{"formula": "Au1 Ba1 Ga1", "sg": "No. 198", "case": "(401) facet", "xc": "r²SCAN+rVV10", "work function [eV]": 3.03}
{"formula": "C1 N1 Ti4", "sg": "No. 74", "xc": "r2SCAN meta-GGA", "density [g/cm³]": 4.69, "energy above competing phases [meV/atom]": 37, "cohesive energy [eV/atom]": 6.26, "states at Fermi level [per eV per atom]": 0.49}
{"formula": "Al15 Cu1 Mg8 O32", "sg": "No. 166", "xc": "r2SCAN meta-GGA", "bulk modulus [GPa]": 199}
{"formula": "Sr23MgHf4O32", "sg": "Cmmm", "xc": "r2SCAN meta-GGA", "volume [Å³/atom]": 17.1}
{"formula": "Ag1 P15", "sg": "No. 2", "xc": "HSE06 hybrid DFT", "calculated band gap [eV]": 1.64}
{"formula": "Sr3Sc4O9", "sg": "R3", "xc": "HSE06 hybrid DFT", "calculated least direct gap [eV]": 5.11, "calculated band gap with spin-orbit coupling [eV]": 5.07}
{"formula": "Ba1 In6", "sg": "No. 125", "xc": "r2SCAN meta-GGA", "remark": "−0.49 eV and −0.79 eV on other faces", "adsorption energy of O by r2SCAN [eV]": -0.71}
{"formula": "Fe1 Pd7", "sg": "No. 139", "case": "(112) facet", "xc": "r2SCAN meta-GGA", "surface energy [J/m2]": 1.76}